{"compound": "YInN2", "space_group": "P4/nmm", "system": "+1.5% biaxial strain in the (001) plane", "method": "DFT (PBE)", "strain energy per atom [meV atom⁻¹]": 4.542, "mean biaxial stress (tension positive) [GPa]": 3.370}
{"compound": "Sr2TiSnO6", "space_group": "Amm2", "system": "on the lattice of Ba2TiSnO6", "method": "DFT (PBEsol)", "hole effective mass m_h* harmonically averaged over directions [m₀]": 1.197}